Calculated properties

Compound; Case; Functional; Remark; Result
the second transition state in the aqueous oxidation of the Si-Si bond of SiH2(SiH3)-SiH3 (a cluster model of silicon) by HO2⁻; "no further explicit waters, etchant at 1 mol/L, multistep oxidation; at this point: Si-O forms and Si-O breaks"; ωB97M-V/SMD//B3LYP-D4; -; "bond order (Wiberg) of the Si–Si linkage to the departing fragment 1; central Si atomic charge (IAO) 0.23 e; leaving Si atom charge (IAO) 0.43 e; Wiberg bond order (WBO) of the forming silicon–oxygen bond 0.08"
reaction Ir(C2H4)2(Cp)* → Ir(cyclo[CCHCHCHCH])(C2H4)2* + H* on Ir(111) precovered with 1.9 (Cp) per nm²; 1.61 nm² of surface per periodic cell; rev-vdW-DF2; "this method missed its lab check on clean surfaces' barriers; the layer has a lower arrangement that the search missed; the barrier may be too high, as the path starts above the reactants' lowest state"; forward activation barrier from the adsorbed reactant 0.42 eV